According to r2SCAN+rVV10, the band of the O-H stretch of hydrogen-bonded OH bonded to Si (one mode per cell) at the reacting site after the step O-MoOCl3* + NH3 → O-MoOCl2(NH2)* + HCl (earlier: MoOCl4 binds at O-H and loses Cl as HCl) on Q³ α-cristobalite SiO2(101) surface (4.9 SiOH nm⁻²) (1.6 nm² surface cell) (remark: the product may have lower forms) has a ⟨d⟩ of the stretching bonds of 0.977 Å, a longitudinal Cartesian force constant between the bonded atoms of 41.1 eV/Å² and a dHB(H···Cl) of 2.09 Å.